{"formula": "In2PdNi", "sg": "P4/mmm", "case": "on the lattice of Mg2PdNi", "xc": "vdW-DF2", "remark": "doubtful: it relaxed to a cell whose proportions differ from the given one's by over 8%", "lowest optical phonon at the zone centre (negative if imaginary) [cm⁻¹]": 58.59}
{"formula": "ZrSn3S7Se", "sg": "P3m1", "xc": "PET-MAD-S 1.6+D3(BJ) (machine-learned potential)", "lowest optical phonon at the zone centre (negative if imaginary) [cm⁻¹]": 19.28}
{"formula": "Y2CrN", "sg": "R-3m", "case": "+3% biaxial strain in the (0001) plane", "xc": "hybrid DFT (HSE06)", "lowest optical phonon at the zone centre (negative if imaginary) [cm⁻¹]": 72.46}
{"formula": "Ag2CuSbS4", "sg": "I-42m", "xc": "PET-OMat-S (machine-learned potential)", "lowest optical phonon at the zone centre (negative if imaginary) [cm⁻¹]": 46.81, "mean lattice thermal conductivity at 300 K [W/(m K)]": 1.311, "lattice thermal conductivity across the c axis at 300 K [W/(m K)]": 1.392, "lattice thermal conductivity along the c axis at 300 K [W/(m K)]": 1.149, "mean lattice thermal conductivity at 300 K with a single isotope of each element [W/(m K)]": 1.314}
{"formula": "elemental sulfur (S)", "sg": "P3_221", "case": "-0.75% uniaxial strain along [0001]", "xc": "r²SCAN+D3(BJ)", "lowest optical phonon at the zone centre (negative if imaginary) [cm⁻¹]": 23.15}
{"formula": "RbCsY2Se4", "sg": "P-6m2", "xc": "DFT (PBEsol)", "lowest optical phonon at the zone centre (negative if imaginary) [cm⁻¹]": 36.36, "mean electronic relative permittivity": 5.747, "long-wavelength refractive index (mean over directions)": 2.397, "birefringence (extraordinary less ordinary index)": -0.238}
{"formula": "In2GaAlS4", "sg": "I-4", "xc": "DFT (PBEsol)", "lowest optical phonon at the zone centre (negative if imaginary) [cm⁻¹]": 38.99, "mean electronic relative permittivity": 8.979, "long-wavelength refractive index (mean over directions)": 2.997}
{"formula": "BeZn3S2Se2", "sg": "R3m", "xc": "DFT (PBEsol)", "lowest optical phonon at the zone centre (negative if imaginary) [cm⁻¹]": 48.59, "mean electronic relative permittivity": 6.433, "long-wavelength refractive index (mean over directions)": 2.536, "birefringence (extraordinary less ordinary index)": 0.015}
{"formula": "L12 TiNi3", "sg": "Pm-3m", "xc": "DFT (r2SCAN)", "lowest optical phonon at the zone centre (negative if imaginary) [cm⁻¹]": 204.4}
{"formula": "β-wolfram", "case": "-1.5% biaxial strain in the (001) plane", "xc": "spline MEAM (force field)", "lowest optical phonon at the zone centre (negative if imaginary) [cm⁻¹]": 83.48}
{"formula": "SrMgCu2As2", "sg": "P-3m1", "xc": "DFT (PBEsol)", "lowest optical phonon at the zone centre (negative if imaginary) [cm⁻¹]": 58.92}
{"formula": "SrMgZn2Ge2", "sg": "P-3m1", "case": "-1.6% biaxial strain in the (0001) plane", "xc": "PET-MAD-S 1.6 (machine-learned potential)", "lowest optical phonon at the zone centre (negative if imaginary) [cm⁻¹]": 75.22}